Simulation summary

crystal, space group, system, theory, ionization potential (IP) [eV]
Al3BN2P2, P3m1, "(11-20) facet, d_slab = 4.9 Å", hybrid DFT (HSE06), 5.8
Ag3BrI2, Imm2, "(010) facet, d_slab = 13.5 Å", DFT (LDA), 6.0
F5Rb2Ti, Immm, "(010) facet, d_slab = 12.6 Å", hybrid DFT (HSE06), 3.6
Br6Ge2Pb, -, "neutral bromine vacancy (V_Br) (next to 2 Ge and 1 Pb) in a sheet, simulation box of 27 atoms", HISS, 5.2
KNaCu2Te2, P-3m1, "(11-20) surface, 4.4 Å film", DFT (PBEsol), 4.2
BrHNa2O, P2_1/m, "(010) facet, d_slab = 7.4 Å", hybrid DFT (HSE06), 6.8
6H-PbI2, P3m1, "sheet, 3 layers", rev-vdW-DF2, 6.4
Ca2PbBr6, -, "S substituting for Br (next to 1 Ca and 2 Pb) in a sheet, 1 in 18", r2SCAN+rVV10, 6.9